{"compound": "Cs2PdSb2", "space_group": "Cmcm", "method": "PET-OMat-S (machine-learned potential)", "formation enthalpy [eV atom⁻¹]": -0.49}
{"compound": "CrPdAs", "space_group": "Pnma", "system": "(001) surface plane, 3.8 Å film", "method": "PBEsol+SOC", "surface energy σ [J/m2]": 1.36}
{"compound": "Ta2CSeTe", "space_group": "P3m1", "system": "N substituting for C, 1 in 7", "method": "rev-vdW-DF2", "near-Fermi-level density of states (DOS, window half-width ≈ 0.4 eV) [states/eV per atom]": 0.250}
{"compound": "RbMgBiCl6", "space_group": "P312", "system": "neutral H interstitial, 27-atom cell, from the pure elements", "method": "r²SCAN", "defect formation energy [eV]": 1.91}
{"compound": "Sc3AsTe3", "space_group": "P21/m", "system": "Sb substituting for As, 1 in 4", "method": "HSE06", "ΔE_sub [eV]": 0.98}
{"compound": "Sr5MgZn2", "space_group": "Fmmm", "system": "Ba substituting for Sr (9-fold site), 1 in 20", "method": "HSE06", "near-Fermi-level density of states (DOS, window half-width ≈ 0.4 eV) [states/eV per atom]": 0.949}
{"compound": "CoPtNi3Al3", "space_group": "Amm2", "method": "SOGGA", "V/N [Å3/atom]": 11.8}
{"compound": "HfTa2NbN4", "space_group": "P3m1", "system": "Hf_{Nb}⁰, 32-atom cell, from the pure elements", "method": "r²SCAN", "remark": "doubtful", "defect formation energy [eV]": -1.17}
{"compound": "Nb2C", "space_group": "P-3m1", "system": "In substituting for Nb, 1 in 18", "method": "HSE06", "near-Fermi-level density of states (DOS, window half-width ≈ 0.4 eV) [states/eV per atom]": 0.284}
{"compound": "Pd2In3", "space_group": "P-3m1", "system": "Ta_{Pd}, 1 in 12", "method": "HSE06", "remark": "doubtful: it includes the strain energy of another functional's geometry", "ΔE_sub [eV]": 3.32}
{"compound": "HfTa2Pt2S10", "space_group": "P-1", "system": "Cl_{S} (next to 1 Hf and 2 Ta), 1 in 20", "method": "rVV10", "near-Fermi-level density of states (DOS, window half-width ≈ 0.4 eV) [states/eV per atom]": 0.390}
{"compound": "PtCoO2", "space_group": "R-3m", "method": "MS0", "near-Fermi-level density of states (DOS, window half-width ≈ 0.4 eV) [states/eV per atom]": 0.153}